Simulation summary

HSE06 + one-dimensional multiphonon theory run on monoclinic HfO₂, complex of a vacant O site and a C dopant on an O site, 4-fold Hf-coordinated O site (mean distance 2.20 Å) and 3-fold Hf-coordinated O site (mean distance 2.08 Å), total magnetic moment 0 μB for q = 0 and 1 μB for q = -1 (remark: from an extrapolated curve; other routes probably dominate; such values missed their lab check badly, and real capture can be far faster) finished: direct multiphonon capture cross-section at 300 K (electron capture at charge 0) = 3.7e-16 cm², direct multiphonon capture cross-section at 150 K (electron capture at charge 0) = 5.3e-16 cm², direct multiphonon capture cross-section at 450 K (electron capture at charge 0) = 2.8e-16 cm², direct multiphonon capture coefficient at 300 K (electron capture at charge 0) = 3.4e-09 cm³/s, activation energy of the capture cross-section near 300 K (electron capture at charge 0) = -0.02 eV
LDA on r²SCAN+rVV10 geometries run on H⁺ bonded to N at the 180° (213̄0) domain wall in wurtzite AlN, IDB* wall with one kink per 2.5 unit cells, moving by kink propagation, q = +1, wall area per defect 123 Å² (remark: not checked against measurements; uncorrected for its images' field, which can attract the wall) finished: binding energy to the wall (positive if they attract) = 0.575 eV, size of its energy difference between the two domains = 0.000 eV
r²SCAN-D4/SMD//B3LYP-D4 run on wet-chemical oxidation of the Si-H bond in a SiH₂(GeH₃)-H cluster representing SiGe by aqueous ClO⁻, explicit solvation by 3 extra waters, 1 molar etchant, oxidation in more than one elementary step (remark: this method missed its lab check) finished: Gibbs energy of the reactant complex relative to the separated reactants (25 °C) = 30.1 kJ/mol, Gibbs energy of the first transition state relative to the separated reactants (Si-O forms, 25 °C) = 42.3 kJ/mol, Gibbs energy of the intermediate relative to the separated reactants (adduct, 25 °C) = 37.5 kJ/mol, Gibbs energy of the second transition state relative to the separated reactants (H-O forms, Si-H breaks and O-Cl breaks, 25 °C) = 40.2 kJ/mol, Gibbs energy of the product complex relative to the separated reactants (25 °C) = -367.2 kJ/mol
r2SCAN meta-GGA run on amorphous In-Ga-O with In:Ga = 1:5, Ga atom (bonded to 5 O at 1.82 to 2.34 Å), melt-quench model no. 4, without defects (remark: such values missed their lab check; a learned potential made the glass; the sign means little, as η is near 1) finished: quadrupole coupling C_Q of ⁷¹Ga = 28.4 MHz, field-gradient asymmetry η = 0.94
r²SCAN+rVV10 run on Al(001)/BaTiO₃(001)/SrRuO₃(001) capacitor, listed top to bottom, with SrO-ended SrRuO₃ and tetragonal P4mm BaTiO₃, in short circuit, 17 cation planes thick, ending in TiO2, cubic perovskite SrRuO3 and fcc Al strained to fit the film, abrupt single-domain model, polarized away from the top interface, reached by spontaneous reversal from the opposite polarity, at the interface that the polarization points toward (remark: not checked against measurements; an electrode reconstructed) finished: areal density of contacts from the film's Ti to the electrode's O = 6.4 per nm², shortest length of contacts from the film's Ti to the electrode's O = 1.81 Å, mean length of contacts from the film's Ti to the electrode's O = 1.81 Å, areal density of contacts from the film's O to the electrode's Sr = 25.4 per nm², shortest length of contacts from the film's O to the electrode's Sr = 2.86 Å, mean length of contacts from the film's O to the electrode's Sr = 2.86 Å
r2SCAN meta-GGA run on zircon-type HfSiO₄, Ba dopant on a Si site finished: distance from the Ba atom to its nearest neighbour, O (charge 0) = 2.27 Å, displacement of the Ba atom from the lattice site (charge 0) = 0.87 Å, distance from the Ba atom to its nearest neighbour, O (charge -1) = 2.12 Å, displacement of the Ba atom from the lattice site (charge -1) = 0.90 Å, distance from the Ba atom to its nearest neighbour, O (charge -2) = 2.27 Å, displacement of the Ba atom from the lattice site (charge -2) = 0.80 Å
harmonic transition-state theory on optB88-vdW//rev-vdW-DF2 run on surface RhCl(CO) splitting into RhCl and CO, all adsorbed, on Al/Rh-terminated RhAl(110) precovered with 4.0 Cl per nm², simulation cell of 1.01 nm² in the surface plane (remark: the same calculation in rev-vdW-DF2 missed its lab check on clean surfaces' barriers; the layer rearranges into a higher form than its reference, and a lower one may exist; the barrier may be too high, as the path starts above the reactants' lowest state) finished: log10 of the forward rate constant in s⁻¹ (200 °C) = 1.6, log10 of the forward rate constant in s⁻¹ (300 °C) = 3.6, log10 of the forward rate constant in s⁻¹ (400 °C) = 5.0
binary-encounter-Bethe (BEB) theory on G0W0 levels//ωB97X-D3(BJ) run on gaseous BH3(OH2), name: aquatrihydridoboron (remark: this method missed its lab check) finished: peak total electron-impact ionization cross section = 5.89 Å²
rev-vdW-DF2 run on Ru/Si-terminated CsCl-type RuSi(110) precovered with 12.3 F per nm², with SiH₄ adsorbed, simulation cell of 0.97 nm² in the surface plane (remark: the surface itself rearranges; the layer rearranges into a lower form than its reference; an adsorbed state may be short-lived; only a state on top of the layer, and a chemisorbed one may have been missed; it may split as it lands; the layer has a lower arrangement that the search missed; may include a further rebuilding of the surface) finished: net Bader charge on the adsorbate = 0.05 e, work function change on adsorption = -0.25 eV, highest harmonic wavenumber of the adsorbate = 2206 cm-1
PBEsol ΔSCF on HSE06 geometries run on SiO₂/Si₃N₄, N atom (bonded to 1 B at 1.50 Å and 2 Si at 1.75 to 1.78 Å; bonded to the added B; 5.2 Å into the amorphous Si3N4 from the interface) at a Si dangling bond (backed by three N) with B in place of the Si (charge 0; 6.6 Å into the amorphous Si3N4 from the interface) in a stack (remark: atoms' shifts narrowly missed their lab check; one small model of the interface) finished: core-level N 1s binding-energy shift (relative to the mean line inside the amorphous Si3N4 without the defect) = 0.26 eV, initial-state part of the N 1s shift (relative to the mean line inside the amorphous Si3N4 without the defect) = 0.25 eV, final-state (screening) part of the N 1s shift (relative to the mean line inside the amorphous Si3N4 without the defect) = 0.01 eV
RPBE//rev-vdW-DF2 run on the reaction SiH4* + Cl* → SiH3* + HCl* on Rh(211) precovered with 5.6 Cl per nm², 1.07 nm² cell (remark: an adsorbed state may be short-lived; only a state on top of the layer, and a chemisorbed one may have been missed; it may split as it lands; only an estimate, as no saddle converged) finished: activation barrier from the separately adsorbed reactants = 0.92 eV
rev-vdW-DF2//r²SCAN+rVV10 run on α-cristobalite SiO₂(101) at a surface fluorine density of 4.9 nm⁻², ligand transfer F* + AlH(CH3)2 → H* + AlF(CH3)2, which hands H to a top Si atom (originally bonded to 3 O and 1 F), lateral cell area of 1.63 nm² (remark: r2SCAN+rVV10 missed its lab check on barriers; a higher saddle may lie on the way) finished: activation barrier (from the adsorbed state) = 0.17 eV, transition-state energy (relative to the separated reactants) = -0.25 eV, reverse barrier (from the adsorbed products) = 0.72 eV, overall barrier (largest rise from any state to a later one, desorption included) = 0.40 eV
HSE06 hybrid DFT run on C on Si's site near the interface of nitrided SiO2 on the polar faces of 4H-SiC, 2.7 Å into the amorphous SiO2 from interface 2, the C face, (000-1), of 4H-SiC against nitrided SiO2, at a site bonded to 4 O, Fermi level at the VBM of 4H-SiC, against graphite and Si (remark: one site in one model; not checked against measurements) finished: formation energy (charge 0) = 6.70 eV
HSE06+D3(BJ)//r²SCAN+rVV10 run on 4-atom Mg nanocluster on a single-layer 1T-HfS₂ nanosheet, most favorable adsorption geometry found, cluster unreacted with the surface (remark: the same calculation in r2SCAN+rVV10 missed its lab check; the program warned about an electronic state) finished: binding energy per atom against isolated adatoms (positive if bound) = 0.04 eV
PBEsol ΔSCF on HSE06 geometries run on Si(001) with an overlayer of SiO₂ (model 3), O atom (bonded to 2 Si at 1.59 to 1.70 Å with an angle of 151°; 3.8 Å from the defect's centre; 0.2 Å into the Si from the interface) at a Si vacancy (charge +1; spin moment 1 μB; 3.4 Å into the Si from the interface) in a stack (remark: atoms' shifts narrowly missed their lab check; one small model of the interface; the mean of any spin-split line; atoms move off their sites; the defect has rebonded away from its first site; includes this model's interface dipole) finished: core-level O 1s binding-energy shift (relative to the mean line inside the amorphous SiO2 without the defect) = -0.30 eV
HISS run on nitrogen on the oxygen site with added fluorine near the interface of a-SiO₂ on a-InGaZnO₄, 1.3 Å from interface 1 on the amorphous InGaZnO₄ side (remark: one site in one model; includes a wider rearrangement of the stack; an unsure charge correction; its depth differs with its charge; not checked against measurements) finished: binding energy (positive if bound) relative to a free F atom (charge +6 before and after) = 5.31 eV, binding energy (positive if bound) relative to a free F atom (charge +4 before and after) = 4.76 eV, binding energy (positive if bound) relative to a free F atom (charge +3 before and after) = 4.08 eV, binding energy (positive if bound) relative to a free F atom (charge +2 before and after) = 4.47 eV, binding energy (positive if bound) relative to a free F atom (charge +1 before and after) = 5.25 eV, binding energy (positive if bound) relative to a free F atom (Fermi level at the VBM of amorphous InGaZnO4) = 3.14 eV
G0W0@ωB97X-D3(BJ)//ωB97X-D3(BJ) run on gaseous ScCl3(NMe3), name: trichloro(trimethylamine)scandium (remark: not checked against measurements) finished: binding energy of occupied level 13 (counted from the highest, with levels of like energy grouped) = 23.7 eV, binding energy of occupied level 14 (counted from the highest, with levels of like energy grouped) = 24.3 eV, binding energy of occupied level 15 (counted from the highest, with levels of like energy grouped) = 30.3 eV, binding energy of occupied level 16 (counted from the highest, with levels of like energy grouped) = 39.5 eV
HSE06 hybrid DFT run on N-on-O substitution near the SiO₂/polar Al₀.₂₅Ga₀.₇₅N interfaces, interface 1, a-SiO₂ on the metal face of Al₀.₂₅Ga₀.₇₅N(0001), 1.1 Å into the SiO₂, Al/Si coordination 1/1 (remark: one site in one model) finished: net spin moment (charge state -1) = 0.00 μB, length of the N atom's shortest bond, to Si (charge state -1) = 1.659 Å, intrinsic atomic orbital (IAO) charge of the N atom (charge state -1) = -1.17 e
ωB97X-D3(BJ) run on an intermediate of the gas-phase ligand exchange TaBr5 + BCl3 → TaBr4Cl + BBrCl2, singlet, with both the old and the new bonds finished: B-Br distance (bond that the reaction forms) = 2.13 Å, B-Br Mayer bond order (bond that the reaction forms) = 0.77
rev-vdW-DF2 run on β-Ga₂O₃, clean (010) surface, ordered monolayer of the carboxylic acid C5H10O2 (R-COOH → RCOO* + H*, R = butyl, H* on a surface anion), 1-molecule cell, 1.46 molecules/nm² (remark: this kind of calculation missed its lab check; such changes were mostly too negative) finished: change in work function on coating (the step in the vacuum level, with no band bending) = -1.38 eV
HSE06 on r²SCAN geometries run on amorphous In-Zn oxide (In:Zn = 5:1), Zn atom (bonded to 5 O at 2.01 to 2.19 Å), defect-free, quenched sample 5 (remark: such values missed their lab check; a learned potential made the glass) finished: quadrupole coupling C_Q of ⁶⁷Zn = -9.1 MHz
r²SCAN with HSE06 band edges run on zircon-type ZrSiO₄, Mo dopant on a Si site, chemical potentials referenced to the elemental phases (remark: not checked against measurements) finished: formation energy with Fermi level in mid gap = 5.08 eV, most stable charge with Fermi level in mid gap = 1 e
r²SCAN ΔSCF on r²SCAN+rVV10 geometries run on hydroxylated cubic bixbyite Y₂O₃(111) (3.1 bridging OH/nm²), surface O atom (bonded to H and Y, and to Al of the adsorbate; 1.0 Å above the adsorbate-free surface's top heavy atom) beside the adsorbed product of the step O-H* + AlMe3 → O-AlMe2* + CH4, coverage 0.52 × 10¹⁴ cm⁻² (remark: its lab check passed, but had no case like this; the product may have lower forms) finished: core-level O 1s binding energy (from the vacuum level of the adsorbate-free surface, calibrated to one measured line) = 536.04 eV, core-level O 1s binding-energy shift (relative to the substrate's own line) = 3.15 eV, initial-state part of the O 1s shift (relative to the substrate's own line) = 1.43 eV, final-state (screening) part of the O 1s shift (relative to the substrate's own line) = 1.72 eV
ωB97M-V//PBE0-D3(BJ) run on gas-phase reaction Ru(CO)4(N2) → Ru(CO)4 + N2 (remark: this method missed its lab check) finished: Gibbs energy of reaction at 298 K and 1 bar = -16 kJ/mol